{"formula": "alpha-Sr2VO4(110) slab", "sg": "I4/mmm", "case": "outermost layer half a layer of O, subsurface Sr2VO2", "xc": "DFT-r2SCAN", "specific surface energy [J/m²]": 1.0}
{"formula": "Ti3RuO8(101) slab", "sg": "Immm", "case": "outermost layer half a layer of O, subsurface half a layer of RuO2, half a layer of O and Ti", "xc": "DFT-r2SCAN", "specific surface energy [J/m²]": 1.4}